First-principles data

compound; system; method; remark; result
dissociation of adsorbed SiH₂Br₂ into adsorbed SiHBr₂ and H on Mo(111); -; RPBE//rev-vdW-DF2; "it probably has a faster way to split; the saddle is mainly another motion than the bond's breaking; further bonds break past the saddle"; "energy barrier for the surface reaction from the adsorbed initial state 0.05 eV; transition-state energy relative to the gas-phase reactant 0.10 eV"
dissociation of adsorbed RuO(CH₂CHCHCH₂) into adsorbed Ru(CH₂CHCHCH₂) and O on Ru(10-15); -; rev-vdW-DF2; "this method missed its lab check; a bond is so stretched that an adsorbate may be little more than its pieces"; energy barrier for the surface reaction from the adsorbed initial state 0.27 eV
surface reaction cyclo[CH₂CH₂CH₂CH₂CH](ads) → cyclo[CH₂CH₂CH₂CHCH](ads) + H(ads) on Ir(211); -; optB88-vdW//rev-vdW-DF2; the same calculation in rev-vdW-DF2 missed its lab check; energy barrier for the surface reaction from the adsorbed initial state 0.04 eV
reaction SiCl2* → SiCl* + Cl* on Ni/Si-terminated NiSi(111) precovered with 3.5 Cl per nm²; simulation cell of 1.16 nm² in the surface plane; optB88-vdW//rev-vdW-DF2; "the same calculation in rev-vdW-DF2 missed its lab check on clean surfaces' barriers; the saddle has no imaginary mode on a rigid slab; the surface itself rearranges; the layer rearranges into a higher form than its reference, and a lower one may exist"; "energy barrier for the surface reaction from the adsorbed initial state 0.43 eV; reverse reaction barrier with respect to separately adsorbed products 1.00 eV; difference in gas-referenced transition-state energy between the covered and clean surfaces (covered − clean) 0.59 eV"
dissociation of adsorbed CHCCCH₂CHC into adsorbed CHCCCHCHC and H on Rh(211); -; r2SCAN+rVV10//rev-vdW-DF2; "the same calculation in rev-vdW-DF2 missed its lab check; the slab's lower magnetic state isn't used"; energy barrier for the surface reaction from the adsorbed initial state 0.98 eV